formula; symmetry; case; theory; result
cubic Ba2AlTaO6 (barium aluminum tantalate); Fm-3m, no. 225; uniaxially strained by +0.5% along [001]; PBEsol; "E_strained − E_unstrained 0.150 meV per atom; uniaxial tensile stress (negative in compression) 0.956 GPa"
zinc-blende aluminium phosphide; F-43m, no. 216; uniaxially strained by +2% along [110]; GFN1-xTB (tight binding); "E_strained − E_unstrained 2.432 meV per atom; uniaxial tensile stress (negative in compression) 1.803 GPa"
tetragonal TaP (tantalum phosphide); I4_1md, no. 109; uniaxially strained by -2.4% along [110]; revTPSS; "E_strained − E_unstrained 12.50 meV per atom; uniaxial tensile stress (negative in compression) -10.76 GPa"
orthorhombic Cu2GeSSe2; Cmc2_1, no. 36; (010) biaxial strain, ε_∥ = +2.4%, ε_⊥ = 0; MACE-MPA-0 (machine-learned potential); "E_strained − E_unstrained 9.574 meV per atom; average of the two in-plane principal stresses (tension taken as positive) 2.864 GPa"
C; Fd-3m; +2.4% biaxial strain in the (110) plane; PET-OMAD-S (machine-learned potential); "E_strained − E_unstrained 22.53 meV per atom; average of the two in-plane principal stresses (tension taken as positive) 25.82 GPa"
2H delafossite silver aluminum oxide; -; +0.75% (11-20) biaxial strain; GAM; "E_strained − E_unstrained 1.155 meV per atom; average of the two in-plane principal stresses (tension taken as positive) 2.411 GPa"
BeZnGe2As4; I-4; -0.5% uniaxial strain along [110]; r2SCAN; "E_strained − E_unstrained 0.214 meV per atom; uniaxial tensile stress (negative in compression) -0.652 GPa"
β-gallium(III) oxide; -; +3% (010) biaxial strain; PBEsol; "E_strained − E_unstrained 19.24 meV per atom; average of the two in-plane principal stresses (tension taken as positive) 9.651 GPa"